{"compound": "Cd2Hg2SeTe3", "space_group": "Fmm2", "method": "Stillinger-Weber (force field)", "remark": "without LO-TO splitting", "top zone-centre optical mode [cm-1]": 224}